Computed values

Within a mean-field microkinetic model on optB88-vdW//rev-vdW-DF2 (worse than guessing on published processes), thermally activated (plasma-free) ALD of Ti₅Si₃ on Ti₅Si₃(0001) exposing both Si and Ti, half-cycles in the order TiI₄, SiH₄ (doses: 10 Pa for 2 s then 100 Pa for 10 s, with 5 s purges) (remark: this model missed its lab check; self-limited growth; the outcome rests on a by-product's vapour pressure, which is very unsure; growth may be false, as it's under a layer whose volatility is assumed) is found to have a net Si deposition per ALD cycle at 200 °C of 0.13 atoms/nm² and a net Ti deposition per ALD cycle at 200 °C of 0.16 atoms/nm².
Within a mean-field microkinetic model on rev-vdW-DF2 (worse than guessing on published processes), thermal ALD of TiSi2 on Si-terminated C49-TiSi2(021) (axes a < c < b) from Ti(N(CH3)2)2Cl2, then SiH3Cl (doses: 10 Pa for 2 s then 100 Pa for 10 s, with 5 s purges) (remark: this model missed its lab check; growth from the precursor alone may be false; the model has no sink for the precursor's carbon, so any that stays limits growth; some by-products' volatility is assumed; no growth of TiSi2, with solid Si3N4 favoured; that may be false, as this functional puts deposition too far uphill) is found to have a net Si deposition per ALD cycle at 100 °C of 0.00 atoms/nm² and a net Ti deposition per ALD cycle at 100 °C of 0.00 atoms/nm².
Within a mean-field microkinetic model on optB88-vdW//rev-vdW-DF2 (worse than guessing on published processes), thermal ALD of ZrSi2 on Si-terminated ZrSi2(021) (axes c < a < b) from Zr(CH3O)(MeCp)2(CH3), then SiH2Cl2 (doses: 10 Pa for 2 s then 100 Pa for 10 s, with 5 s purges) (remark: this model missed its lab check; the model has no sink for the precursor's carbon, so any that stays limits growth; some by-products' volatility is assumed; no growth of ZrSi2, with solid SiC favoured; that may be false, as this functional puts deposition too far uphill) is found to have a net Si deposition per ALD cycle at 100 °C of 0.00 atoms/nm², a net Zr deposition per ALD cycle at 100 °C of 0.00 atoms/nm², a net Si deposition per ALD cycle at 200 °C of 0.00 atoms/nm², a net Zr deposition per ALD cycle at 200 °C of 0.00 atoms/nm², a net Si deposition per ALD cycle at 400 °C of 0.00 atoms/nm² and a net Zr deposition per ALD cycle at 400 °C of 0.00 atoms/nm².
thermal ALD of NiSi2 on Si-terminated NiSi2(111) from Ni(dmap)2, then Si2H6 (doses: 10 Pa for 2 s then 100 Pa for 10 s, with 5 s purges, dmap: 1-dimethylamino-2-propoxide) was studied in a mean-field microkinetic model on optB88-vdW//rev-vdW-DF2 (worse than guessing on published processes) (remark: this model missed its lab check; growth from the precursor alone may be false; the model has no sink for the precursor's carbon, so any that stays limits growth; saturation is unsure, as dense layers rebuild the surface; no growth of NiSi2, with solid SiO2 favoured; that may be false, as this functional puts deposition too far uphill), where its net Si deposition per ALD cycle at 400 °C equals 0.00 atoms/nm².
thermal ALD of CoSi on Co/Si-terminated CoSi(100) from Co(acac)3, then SiCl4, then H2 (doses: 10 Pa for 2 s then 100 Pa for 10 s then 100 Pa for 10 s, with 5 s purges, acac: acetylacetonate) was studied in a mean-field microkinetic model on optB88-vdW//rev-vdW-DF2 (worse than guessing on published processes) (remark: this model missed its lab check; the model has no sink for the precursor's carbon, so any that stays limits growth; some by-products' volatility is assumed; no growth of CoSi; that may be false, as this functional puts deposition too far uphill; not yet steady), where its net Si deposition per ALD cycle at 200 °C equals 0.00 atoms/nm².